* Y6RhZn5 (space group Cmmm): r2SCAN energy of formation -0.48 eV per atom
* NdTbH2I4 (space group P-6m2): r2SCAN+rVV10 shifted to the HSE06 gap refractive index at 589 nm (across c) 2.42, refractive index at 589 nm (along c) 2.39